SevenNet-0 (machine-learned potential) run on orthorhombic calcium sulfate [Pmn2₁, no. 31] finished: ΔH_f = -2.2 eV per atom; vs lab value: CaSO4 (orthorhombic, Cmcm): formation enthalpy = -1434.1 kJ/mol (298 K)